Calculated properties

Within HSE06-D3(BJ)//r2SCAN+rVV10, the etch step (*Ge)3GeBr + Br2(g) → (*Ge)2GeBr2 + *GeBr (Br2 breaking the Ge-Ge back bond) on Ge(111):Br (1 Br per top Ge) (supercell cross-section 1.25 nm²) (remark: not checked against measurements; other bonds change too) is found to have a ΔE (separated reactants → product) of 0.66 eV. Within RPBE//r2SCAN+rVV10, the reaction O-H* + BCl3 → O-BCl2* + HCl (first ligand exchange) on hydroxylated monoclinic HfO$_2$($\bar{1}$11), with 2.3 terminal OH, 2.3 bridging OH and 2.3 H$_2$O per nm² (slab area 1.31 nm² per cell) (remark: not checked against measurements; other bonds change too) is found to have a reaction energy from separated reactants to separated products of -0.63 eV. The reaction Al-O + HBr → Al-Br + H-O of one molecule with one Al-O bond in vitreous Al$_3$O$_3$N (mean value for 3 representative bonds) was studied in PBE0-D3(BJ) on r2SCAN+rVV10 geometries (remark: the same calculation in r2SCAN+rVV10 missed its lab check on reaction energies; a learned potential made the glass; the search is unsure in glasses with a metal; many such bonds gave no path; at some sites the attacked bond doesn't fully break; at some sites it includes a lasting rearrangement of the glass), where its reaction energy relative to the gas-phase molecule and the pristine glass (negative = exothermic) equals 2.96 eV. the reaction Ti(CH3)Cl3* + H* → TiCl3* + CH4* on Al-terminated Al3Ti(110) was studied in RPBE//rev-vdW-DF2 (remark: this method puts whole depositions too far uphill), where its ΔE$_{rxn}$ (species adsorbed separately) equals -0.60 eV.